Calculated properties

Crystal  Symmetry  Case  Functional  Remark  Result
Ta5CN4  P-6m2, #187  -  SevenNet-0 (machine-learned potential)  -  elastic stiffness coefficient c44 115.2 GPa; Poisson's ratio (Hill) 0.306
Sc3NiGa3Ge2  P-62m, #189  (10-10) surface plane, 17.2 Å thick layer  HSE  -  work function Φ 3.46 eV
Mg4RhNi  P4/mmm, #123  (110) surface plane, 4.4 Å thick layer  r²SCAN  -  average nearest-neighbour interatomic distance 2.536 angstrom; film thickness t from the outermost nuclear positions 2.475 angstrom; min. internuclear distance 2.459 angstrom
Pb2HgF6  Immm, #71  (001) surface plane, 12.2 Å thick layer  HISS+SOC  -  electron affinity (EA) 2.79 eV
Hf2Ta3Nb3C8  C2/m, #12  -  r²SCAN  -  density of states N(E) averaged over approximately E_F ± 0.4 eV 0.301 states/eV per atom
VCo2Ni  R-3m, #166  -  GGA-PBEsol  -  formation energy per atom -0.25 eV atom⁻¹
theta-Al2O3  -  Ge-on-O substitution (site 2 of 3), sublattice concentration 1/36  HLE17  -  net spin magnetisation per cell 2.013 Bohr magnetons; highest spin magnetic moment among all atomic sites 0.720 Bohr magnetons
Au4Ag5  I4/mmm, #139  (110) surface plane, 18.3 Å thick layer  GGA-PBEsol  -  E_surf 1.09 J m⁻²
GdCu2In  Fm-3m, #225  (110) surface plane, 4.6 Å thick layer  r²SCAN  doubtful: it includes the strain energy of another functional's geometry  E_surf 1.17 J m⁻²
LiLuTe2  P-3m1, #164  (11-20) surface plane, 8.4 Å thick layer  GGA-PBEsol  -  E_surf 0.61 J m⁻²
MgHg2MnTe4  P-4m2  -  HISS  -  magnetic moment 0.62 μB/atom
IrGa2O6  Pnnm, #58  -  MACE-MPA-0 (machine-learned potential)  -  formation energy per atom -1.37 eV atom⁻¹